We ran r2SCAN+rVV10 on Sr2Y3Te6(001) surface (C2/m, monoclinic) and found that its surface energy per unit area is 0.7 J m⁻².